Within r2SCANh, Ge2 Te5 in #12 is found to have a calculated band gap of 0.72 eV.
Within hybrid DFT (HSE06), chromium indium boride (Cr2InB) in #194 (remark: doubtful) is found to have an elastic constant C44 of 61.84 GPa, a Poisson's ratio (Hill average) of 0.116, a longitudinal speed of sound in a polycrystal of 4.406 km/s, a transverse speed of sound in a polycrystal of 2.903 km/s and an elastic Debye temperature of 386.1 K.